Computed values

compound	space group	case	functional	remark	conduction-band effective mass [mₑ]
HgMg2SeTe4Zn2	Cm, monoclinic	+2% biaxial strain in the (010) plane	DFT (r2SCAN)	-	0.11
C6H12	P21/c, monoclinic	at 1 GPa	vdW-DF-cx	doubtful: the result may have an error that comes from the set-up or the analysis	1.46
CoCsH6Zn	P312, trigonal	-	HSEsol	doubtful	0.83
Al4As4GaSb	Imm2, orthorhombic	-1.5% biaxial strain in the (001) plane	DFT (r2SCAN)	doubtful	0.35
BrCCa2INP	Pm, monoclinic	-	DFT-PBEsol	-	1.53
Ag2CO3	P21/m, monoclinic	-0.75% uniaxial strain along [100]	DFT-PBEsol	-	0.78
S2W	P-6m2, hexagonal	at 4.5 GPa	rVV10	-	0.55
CuH	P63mc	-	TPSS	-	0.45
C20H16Br2	P-1, triclinic	at 6 GPa	vdW-DF2	-	1.18
Cs2F6Pt	P-3m1, trigonal	-	rev-vdW-DF2	-	3.53
HgNaSe	C2/m, monoclinic	+2% uniaxial strain along [001], other dimensions held	hybrid DFT (HSE06)	doubtful	0.23
Al7As8Ga	Pmm2, orthorhombic	-	DFT (r2SCAN)	doubtful	0.34
C16H8F6O6S2	P-1, triclinic	at 0.5 GPa	r²SCAN+rVV10	doubtful	3.04
CaHf3O9Pb2	Cmmm, orthorhombic	at 4.5 GPa	DFT-PBEsol	-	0.55
GeP4S7	P-3m1, trigonal	-	GLLB-SC	-	0.35
LaNO2Ti	I212121, orthorhombic	+3% biaxial strain in the (001) plane	r²SCAN+rVV10	-	0.92
C54H58Si2	P-1	-	rVV10	doubtful	1.65
BiCdFO2	P21/m, monoclinic	-	vdW-DF2	-	0.92
CuAlTe2	Ama2	-	TASK	-	0.24
C14N2H6SeS	P1, triclinic	-	PBEsol+D3(BJ)	-	0.46
NaClF	I4/mmm	+0.8% biaxial strain in the (110) plane	mBEEF	-	1.21
Br4Rb2S	I4/mmm, tetragonal	+1.5% shear strain between [100] and [001]	DFT (LDA)	-	0.70
BeHgSe2Te2Zn2	P1, triclinic	-	DFT-PBEsol	-	0.09
C13H16Ru	P212121, orthorhombic	at 8 GPa	vdW-DF-cx	-	4.24
GaO8Pb4Ta	Cmmm, orthorhombic	-	mBJ	-	0.43
C2H12N12O4	C2/c	at 2 GPa	r²SCAN+D3(BJ)	doubtful: two programs disagree under rVV10	7.25
HfI2Se	R3m, rhombohedral	-	DFT (r2SCAN)	doubtful	2.01
C5H6N2O5	P-1, triclinic	+2.4% biaxial strain in the (001) plane	rVV10	doubtful	6.71
Cd3SSe5Zn3	P3m1, trigonal	-	WC	-	0.07
Al6As3InSb4	R3m, rhombohedral	-	DFT (r2SCAN)	-	0.12
Zr4Rh4SbAs3	P-43m	-2.25% uniaxial strain along [001]	DFT-PBEsol	doubtful	0.32
Be3MgTe4	P-43m, cubic	-	DFT-PBEsol	-	0.41